Calculated properties

compound & symmetry & case & theory & remark & result \\
\hline
L12 Al$_3$Sc Σ5 (310)[001] STGB containing Zn substituted for Al & - & with 0.95 solute atoms per square nanometre & r2SCAN meta-GGA & - & shortest Zn–Al interatomic distance 2.61 Å; shortest Zn–Sc interatomic distance 3.01 Å; expansion normal to the boundary relative to the clean boundary -0.02 Å \\
rhombohedral LiNbO$_3$ & No. 161 & K replacing Li & r2SCAN meta-GGA & - & Bader charge of the K atom in charge state +4 0.83 e; Bader charge of the K atom in charge state 0 0.79 e \\
an O vacancy in amorphous In-Ge oxide (In:Ge = 5:1) & - & Fermi level at the conduction band minimum, against ½O2 & r2SCAN meta-GGA & a learned potential made the glass; not checked against measurements; some of its traps are shallow in r2SCAN, and may ionise in a larger cell; at some sites another trap is over 1 eV lower & σ(E$_f$) over sites, q = 0 0.38 eV \\
CH$_3$OH* → CH$_3$O* + H* on acac-precovered Mo(110) (2.3 acac/nm²) & - & 1.75 nm² cell, acac: acetylacetonate & harmonic transition-state theory on optB88-vdW//rev-vdW-DF2 & the same calculation in rev-vdW-DF2 missed its lab check on clean surfaces' barriers; the layer has a lower arrangement that the search missed; the barrier may be too high, as the path starts above the reactants' lowest state; any barrier to entering the layer is left out & log10 of the reactive sticking probability at 300 °C, assuming no blocking by the layer -1.2 \\
bare W(110) surface & - & surface W atom (bonded to 10 W, and to Ru of the adsorbate; level with the adsorbate-free surface's top heavy atom; one of 2 alike) beside intact adsorbed RuCp2, 0.88 nm⁻² coverage & RPBE ΔSCF on r2SCAN+rVV10 geometries & its lab check passed, but had no case like this; partly dissociated, with a bond stretched by over 18% & W 4f7/2 core-level binding energy relative to E$_F$ (calibrated against one experimental peak) 31.25 eV; W 4f7/2 chemical shift referenced to the substrate's own W 4f7/2 line -0.14 eV \\
reaction Al(CH3CH(CH2)CH3)(acac)* → Al(acac)* + CH3CH(CH2)CH3* on Al-terminated NiAl(100) & - & acac: acetylacetonate & rev-vdW-DF2 & this method puts whole depositions too far uphill & energy change of the surface reaction, each species adsorbed on its own 0.40 eV \\
non-crystalline In–Ga–Zn oxide with [In]:[Ga]:[Zn] = 4:1:1 & - & In atom (bonded to 5 O; to 4 O without the defect; 2.83 Å from the defect) at interstitial H (charge +1; as a hydroxyl; nearest metals In at 2.5 Å, Zn at 2.5 Å, In at 2.6 Å, In at 2.8 Å and In at 3.0 Å) & r2SCAN meta-GGA & not checked against measurements; a learned potential made the glass; without the cell's charged background, about 0.2 eV higher per unit of positive charge; with the core hole its sign may differ & initial-state In 1s core-level binding energy shift relative to the In average in the defect-free film 0.20 eV; defect-induced initial-state shift in the In 1s binding energy of the same atom 0.11 eV \\
hexagonal La$_2$O$_3$ & No. 164 & Y replacing La next to interstitial H, charge 0, spin 1/2, about Cs symmetry, nucleus: O with 4 La at 2.36 to 2.44 Å and 1 H at 2.45 Å, 2.45 Å from the atom with the most spin, mean of 2 alike & r2SCAN on HSE06 geometries & this charge is never the stable one & eQV_zz/h at the ¹⁷O nucleus -0.45 MHz; local spin population from Voronoi analysis 0.061 electrons \\
Cl on O's site in amorphous In-Zn oxide (In:Zn = 5:1) & - & at an O site originally bonded to In at 2.10 Å, In at 2.11 Å, In at 2.15 Å, Fermi level at the conduction band minimum, against ½Cl2 and ½O2 & HSE06 hybrid DFT & a learned potential made the glass; not checked against measurements; one site in one model; may include the glass's own relaxation; includes a lasting rearrangement of the glass & energy required to form the defect in charge state +1 0.70 eV \\
hexagonal GeO$_2$ & - & Al replacing Ge next to an O monovacancy, charge +1, atom: O with 1 Al at 1.70 Å and 1 Ge at 1.71 Å, 1.7 Å from the defect & r2SCAN ΔSCF & such values missed their lab check & O 1s BE shift vs. pristine crystal -0.40 eV; O 1s BE shift due to initial-state effects, relative to the perfect lattice -0.68 eV; final-state contribution to the O 1s core-level shift relative to the perfect crystal 0.28 eV \\
yttrium aluminum garnet (Y$_3$Al$_5$O$_{12}$) & - & Sr replacing Y & r2SCAN with HSE06 band edges + a polaron self-interaction correction & this method missed its lab check on levels & zero-phonon transition energy for electron capture by the q = 0 defect 4.86 eV; Franck–Condon shift for electron capture at charge 0 1.23 eV; average phonon energy ⟨ħω⟩ for electron trapping at a defect of charge 0 67 meV; Huang–Rhys factor (lower bound) for electron capture in the 0 charge state 18.3; classical nonradiative multiphonon (NMP) barrier for electron capture in charge state 0 2.69 eV; 300 K emission peak width (FWHM) for capture of a CBM electron by the 0 charge state 0.73 eV \\
aqueous-phase Hf–O bond breaking by HF in the Hf(OH)$_3$-OTi(OH)$_3$ cluster modelling doped or mixed-composition HfO$_2$ & - & 3 additional explicit waters, etchant concentration 1 mol L⁻¹, via initial coordination of the entering ligand to the metal, not the lowest route located & PBE0-D3(BJ)/SMD//B3LYP-D4 & this method missed its lab check; the metal has fewer neighbors than in many solids, so may react far more easily than its film; the metal may hold too few waters; ωB97M-V's barriers on metals are below measured ones; forms with a further bridge, which can be much lower, were left out & Gibbs free energy barrier at 25 °C (largest rise from the reactants or any preceding minimum) 84.4 kJ mol⁻¹ \\
rutile (TiO$_2$) & - & vanadium replacing Ti, charge -1, spin 1, about D2h symmetry, nucleus: Ti with 6 O at 1.92 to 2.02 Å, 3.54 Å from the atom with the most spin, mean of 4 alike & PBEsol on HSE06 geometries & - & local spin population from Voronoi analysis 0.040 electrons \\
TaN/o-Hf$_{0.5}$Zr$_{0.5}$O$_2$/TaN stack in short circuit ((001)-oriented Pca2_1 film, Ta-terminated (111) electrodes) & - & t = 8 cation planes, cation-ordered alloy, rock-salt TaN strained to lattice-match the film, sharp single-domain model, P measured from the cubic fluorite phase, 1/2 O vacancies per outermost cation at the top interface, P directed away from the top interface & r2SCAN+rVV10 & not checked against measurements; an electrode reconstructed & internal electric field along the film normal (positive along the polarization) 3.2 MV/cm \\
near-interfacial indium vacancy in the Al$_2$O$_3$/In$_{0.5}$Ga$_{0.5}$As(110) system & - & in In$_{0.5}$Ga$_{0.5}$As, 7.0 Å off interface 2, lower face (110) of In$_{0.5}$Ga$_{0.5}$As against Al$_2$O$_3$, bonded to 4 As & HSE06 hybrid DFT & one site in one model; one charge is only metastable; the defect moves or rebonds away from this site; this method missed its lab check & (+2/+1) charge transition level above the VBM of In$_{0.5}$Ga$_{0.5}$As -0.25 eV; E$_{CBM}$(In$_{0.5}$Ga$_{0.5}$As) − ε(+2/+1) 0.77 eV; (+2/+1) charge transition level above the a-Al$_2$O$_3$ VBM 3.10 eV; E$_C$ − E$_t$ (+2/+1, a-Al$_2$O$_3$) 2.34 eV; (+1/0) charge transition level above the VBM of In$_{0.5}$Ga$_{0.5}$As 0.73 eV; E$_{CBM}$(In$_{0.5}$Ga$_{0.5}$As) − ε(+1/0) -0.21 eV \\
homogeneous gas reaction in which BCl(CH$_3$)$_2$ and Al(CH$_3$)$_3$ swap ligands to yield B(CH$_3$)$_3$ and Al(CH$_3$)$_2$Cl & - & - & PBE0-D3(BJ)//ωB97X-D3(BJ) & not checked against measurements & enthalpic barrier at 298 K from infinitely separated reactants along the singlet reaction path -26.0 kJ mol⁻¹ \\
diamond cubic Si & Fd-3m & Au on Si's site next to interstitial Cr, net spin 3 μB at charge 0 and 4 μB at charge -1 & HISS & such barriers missed their lab check, and real ones can be far lower & electron capture barrier from Marcus theory (initial charge state 0) 0.03 eV \\
reaction Rh(MeCp)(chd)* + H* → Rh(chd)* + MeCpH* on Rh(211) & - & MeCpH: 1-methylcyclopentadiene, chd: 1,3-cyclohexadiene & RPBE//rev-vdW-DF2 & an adsorbate's ring lies on the surface, and has nearly left its metal; the saddle is only one stage's, and another may be higher; a lower path, on which other bonds change too, may exist; DFT didn't follow the whole path & transition-state energy relative to the separately adsorbed reactants 1.05 eV \\
CoSi$_2$ & No. 225 & one added atom of nickel, Co-site kick-out, with the displaced Co kept in the cell & RPBE + defect scattering theory & not checked against measurements; less reliable, as a host atom has left its site & dρ_0/dc (c → 0) 7.36 μΩ cm per at.% \\
a free-standing (001) film of 6 cation layers cut from tetragonal (P42/nmc) HfO2 & - & indexed on a 3.6 × 3.6 × 5.2 Å cell, with 1 × (O replaced by 2 Cl) on each face per 25 Å² cell & LDA on r2SCAN+rVV10 geometries & not checked against measurements; the bare film is only metastable; it may have no barrier to the lower form; only metastable & reaction energy relative to the bare film per O replaced by 2 Cl, consuming HCl and releasing H$_2$O (negative if favorable) -0.787 eV \\
gaseous HfCl3(StBu) & - & name: (tert-butanethiolato)trichlorohafnium & binary-encounter-Bethe (BEB) theory on G0W0 levels//ωB97X-D3(BJ) & not checked against measurements & total electron-impact ionization cross section at 10 eV 0.0770 Å²; total electron-impact ionization cross section at 12 eV 0.728 Å²; total electron-impact ionization cross section at 15 eV 4.31 Å²; total electron-impact ionization cross section at 20 eV 11.5 Å²; total electron-impact ionization cross section at 30 eV 21.1 Å²; total electron-impact ionization cross section at 50 eV 28.3 Å² \\
non-crystalline In–Ga–Zn oxide with [In]:[Ga]:[Zn] = 3:1:1 & - & Ga atom (bonded to 4 O; 3.12 Å from the defect) at interstitial H (charge +1; as a hydroxyl; nearest metals Zn at 2.3 Å, In at 2.6 Å, In at 2.6 Å, In at 2.6 Å and In at 3.0 Å) & LAK on r2SCAN geometries & such values missed their lab check; a learned potential made the glass; the structure isn't a minimum in HSE06; includes a lasting rearrangement of the glass & gallium-71 quadrupolar coupling C_Q -14.0 MHz \\
gas-phase adduct of Hf(OH)$_3$Cl with H$_2$O preceding protonolysis to Hf(OH)$_4$ and HCl & - & 2S+1 = 1 & r2SCAN-D4//ωB97X-D3(BJ) & not checked against measurements & ΔH_298 with respect to the isolated reactants -59.6 kJ mol⁻¹ \\
the gas-phase abstraction Rh(MeCp)(chd) + CH3 → Rh(cyclo[C(CH2)CHCHCHCH])(chd) + CH4 & - & chd: 1,3-cyclohexadiene & PW6B95-D3(BJ)//ωB97X-D3(BJ) & the same calculation in ωB97M-V missed its lab check on transition metals' reaction enthalpies & heat of reaction ΔH at 298 K -66.1 kJ mol⁻¹ \\
Hf & No. 194 & Os_Hf at the (0001) I2 stacking fault & PBEsol on r2SCAN geometries & not checked against measurements; a lower structure may be missing & segregation energy at the site closest to the fault plane (negative = bound) 0.037 eV; segregation energy at the lowest-energy site near the fault (negative = bound) -0.192 eV \\
Al$_7$BN$_8$ & No. 8 & Mn replacing B, ordered alloy & DD-RSH-CAM & - & d$_{min}$(Mn–N), q = +2 1.91 Å; displacement of Mn from the lattice site in charge state +2 0.12 Å; d$_{min}$(Mn–N), q = +1 1.95 Å; displacement of Mn from the lattice site in charge state +1 0.15 Å; d$_{min}$(Mn–N), q = 0 1.94 Å; displacement of Mn from the lattice site in charge state 0 0.11 Å \\
HfZrO$_4$ & No. 7 & Ga replacing Hf next to Ga replacing Hf, polar orthorhombic phase, Hf and Zr in alternate (001) planes, charge -1, spin 1/2, about C1 symmetry, nucleus: O with 1 Ga at 1.90 Å and 1 Zr at 2.19 Å, with the most spin & HSE06 hybrid DFT & this charge is never the stable one & ¹⁷O principal hyperfine coupling constant (smallest in magnitude) 63.7 MHz; intermediate-magnitude principal value of the ¹⁷O hyperfine tensor 64.6 MHz; oxygen-17 hyperfine interaction tensor eigenvalue farthest from zero -267 MHz; core-polarization contribution to the ¹⁷O isotropic hyperfine coupling constant 95.4 MHz \\
gaseous AlI3 & - & name: aluminium triiodide & G0W0@ωB97X-D3(BJ)//ωB97X-D3(BJ) & - & binding energy of the occupied level numbered 1 from the HOMO, degenerate sets counted once 9.8 eV \\
heavily doped BAs (F-43m) with 1.56% substitution of B by Mg ([Mg] = 5.7×10²⁰ cm⁻³) & - & periodic dopants in the neutral charge state, lattice vectors of the r2SCAN-relaxed undoped host, spin-orbit effects omitted & TASK on r2SCAN geometries & not checked against measurements & energy of the VBM above the Fermi level for the undoped host at the same hole concentration, assuming rigid bands 0.285 eV; density of states at the Fermi energy for a rigid-band model of the pristine host with equal hole density 3.1e+21 per eV per cm³ \\
InGaZnO$_4$ & - & lattice O atom given an initial recoil energy, layered, Ga/Zn-ordered structure, axes b < a < c, bonded to 3 In and 1 Zn, 182-atom cell at 0 K, kicked along [0.54 -0.85 1], 38° from pointing at a bonded neighbour, on a line that passes 0.7 Å from the O atom 4.7 Å ahead & r2SCAN molecular dynamics & this method missed its lab check in oxides; may be off, as a trajectory didn't conserve energy well; from the kinematics of one head-on collision with a free atom & threshold H ion energy for any lasting displacement damage 80.7 eV; threshold He ion energy for any lasting displacement damage 28.1 eV; threshold B ion energy for any lasting displacement damage 18.7 eV; threshold F ion energy for any lasting displacement damage 18.1 eV; threshold Ar ion energy for any lasting displacement damage 22.0 eV; threshold As ion energy for any lasting displacement damage 31.0 eV \\
Sb substituting for Si at the coincidence interface of C54 TiSi2(001) with two sheets of graphene & - & substituting on the most open Si site, one solute atom per 0.59 nm², matched at 1:4 surface cells, rotated by 0.1°, graphene strained by -2.8% and -3.4%, with a the shortest axis and c the longest & r2SCAN+rVV10 & not checked against measurements; an idealized interface, with no sites tried inside the graphene & E$_{seg}$ vs. substitutional solute in bulk TiSi$_2$ (E$_{seg}$ < 0: segregation favored) -1.44 eV \\
gas-phase protolysis Ti(CH3)2Cp2 + N2H4 → Ti(NH2NH)(CH3)Cp2 + CH4 & - & - & ωB97X-D3(BJ) & - & entropy of the singlet transition state relative to the separated reactants at 298 K and 1 bar -176.5 J/(mol K); ZPE(TS) − ΣZPE(isolated reactants) for the singlet path -3.8 kJ mol⁻¹ \\